First-principles data

hybrid DFT (HSE06) predicts that the neutral V_Cs defect in CsGaSe₂ in C2 (32-site supercell, all Δμ = 0 relative to the elemental phases) (remark: doubtful: it includes the strain energy of another functional's geometry) has a defect formation energy of 3.98 eV.